Crystal & Theory & Remark & ΔE for moving the solute from its most stable bulk Ir site to the segregation site (negative = downhill) [eV] \\
\hline
C migration along the fcc Ir Σ11 (113)[1$\bar{1}$0] symmetric tilt GB & GGA-PBEsol & the same calculation in r2SCAN missed its lab check & -0.66 \\